Lu2Ti2O7 (C2/m), +3% uniaxial strain along [001]
functional: HSE06
distance from lutetium to the furthest atom in its first coordination sphere: 2.272 angstrom
average Poisson strain: -0.967 %

rhombohedral YInSe2 (R3m)
functional: PBEsol
remark: without LO-TO splitting
highest Γ-point phonon frequency: 197 1/cm

VTa (P4/nmm)
functional: r²SCAN
D(E) averaged from about 0.2 eV below to about 0.2 eV above EF: 1.498 states/eV per atom
Fermi velocity averaged over the Fermi surface: 3.954 10⁵ m/s
intraband plasma frequency ωp (isotropic average): 6.986 eV
ab-plane unscreened plasma frequency: 7.237 eV
ħω_p,c: 6.455 eV
ρ × λ (directional average): 4.658 10⁻¹⁶ Ω m²

LaFBrI (R3m)
functional: PET-MAD-S 1.6+D3(BJ) (machine-learned potential)
ΔEf: -3.06 eV per atom

Ta2Nb3W (R-3m)
functional: r²SCAN
ΔEf: 0.07 eV per atom

CsRbK2I4 (P2/m), at 4 GPa
functional: HSE06
computed energy band gap: 5.19 eV

rhombohedral HgIn4Sb4Se (R3m)
functional: vdW-DF-C09
remark: doubtful: it includes the strain energy of another functional's geometry
ΔEf: -0.09 eV per atom

tetragonal HgF (I4/mmm), external pressure of 2 GPa
functional: revM06
computed minimum vertical band gap: 5.213 eV

cubic HfCu2In (Fm-3m)
functional: r²SCAN
volume: 16.0 Å³/atom

monoclinic Lu2HfO5 (C2/c)
functional: SevenNet-l3i5 (machine-learned potential)
volume: 13.7 Å³/atom

orthorhombic LaMoN3 (Pmc2_1)
functional: DD-r²SCANH
computed energy band gap: 2.17 eV

Mg3ZnSi2O8 (R-3m)
functional: DD-r²SCANH+SOC
computed minimum vertical band gap: 7.756 eV